DFT results

Calculations on 12.5 cat.% Al + 6.25 cat.% Si co-doped tetragonal ZrO2 (P42/nmc) with compensating O vacancies on 3.12% of O sites (fully relaxed Zr26Al4Si2O62 supercell, one special quasi-random structure) with PBEsol (remark: not checked against measurements) yield a pseudocubic lattice parameter, shortest axis of 5.000 Å, an intermediate pseudocubic lattice constant of 5.015 Å and a longest pseudocubic lattice parameter of 5.159 Å.
With r²SCAN+rVV10, we obtain for t-HfO2:Gd (P42/nmc) with 6.25% Gd on the cation sublattice and 1.56% charge-compensating V_O on the O sublattice (film constrained in plane to the (111) net of the polar phase, biaxially strained by +1%, own lowest-energy orientation, alloy modeled by one Hf30Gd2O63 SQS) (remark: not checked against measurements; the tetragonal cell is distorted, and is tetragonal only on average) a pseudocubic lattice parameter, shortest axis of 5.077 Å, an intermediate pseudocubic lattice constant of 5.095 Å and a longest pseudocubic lattice parameter of 5.187 Å.
Calculations on t-HfO2:Gd (P42/nmc) with 12.5% Gd on the cation sublattice and 3.12% charge-compensating V_O on the O sublattice (film constrained in plane to the (001) net of the polar phase, biaxially strained by 0%, own lowest-energy orientation, alloy modeled by one Hf28Gd4O62 SQS) with LDA (remark: not checked against measurements; the tetragonal cell is distorted, and is tetragonal only on average) yield a pseudocubic lattice parameter, shortest axis of 5.024 Å, an intermediate pseudocubic lattice constant of 5.059 Å and a longest pseudocubic lattice parameter of 5.198 Å.
Calculations on t-ZrO2:Sc (P42/nmc) with 6.25% Sc on the cation sublattice and 1.56% charge-compensating V_O on the O sublattice (film constrained in plane to the (111) net of the polar phase, biaxially strained by -3%, own lowest-energy orientation, alloy modeled by one Zr30Sc2O63 SQS) with r²SCAN (remark: not checked against measurements; the tetragonal cell is distorted, and is tetragonal only on average) yield a pseudocubic lattice parameter, shortest axis of 5.126 Å, an intermediate pseudocubic lattice constant of 5.133 Å and a longest pseudocubic lattice parameter of 5.282 Å.
Calculations on antipolar orthorhombic (Pbca) ZrO2 with Al on 6.25% of the cation sites and compensating vacancies on 1.56% of the O sites (clamped to the polar phase's (111) plane at 0% biaxial strain, in its own lowest orientation, one quasi-random Zr30Al2O63 cell) with r²SCAN (remark: not checked against measurements) yield a pseudocubic lattice parameter, shortest axis of 5.059 Å, an intermediate pseudocubic lattice constant of 5.092 Å and a longest pseudocubic lattice parameter of 5.248 Å.
With LDA, we obtain for the non-polar Pbcn phase of HfO2 with 3.12% of the cations replaced by La and 3.12% by Ta (fully relaxed Hf30LaTaO64 supercell, one special quasi-random structure) (remark: not checked against measurements) a pseudocubic lattice parameter, shortest axis of 4.917 Å, an intermediate pseudocubic lattice constant of 5.142 Å and a longest pseudocubic lattice parameter of 5.603 Å.
With PBEsol, we obtain for Pb-substituted Pbca HfO2 (antipolar orthorhombic), Pb/(all cations) = 6.25%, compensating O vacancy site fraction = 3.12% (fully relaxed Hf30Pb2O62 supercell, one special quasi-random structure) (remark: not checked against measurements) a pseudocubic lattice parameter, shortest axis of 4.978 Å, an intermediate pseudocubic lattice constant of 5.088 Å and a longest pseudocubic lattice parameter of 5.244 Å.
Calculations on the P21/c monoclinic phase of Hf0.5Zr0.5O2 with Sr dopants at 3.12% of cation sites and charge-neutralizing O vacancies at 1.56% of sites (film constrained in plane to the (001) net of the polar phase, biaxially strained by -2%, own lowest-energy orientation, alloy modeled by one Zr16Hf15SrO63 SQS) with r²SCAN+rVV10 (remark: not checked against measurements) yield a pseudocubic lattice parameter, shortest axis of 4.945 Å, an intermediate pseudocubic lattice constant of 5.156 Å and a longest pseudocubic lattice parameter of 5.360 Å.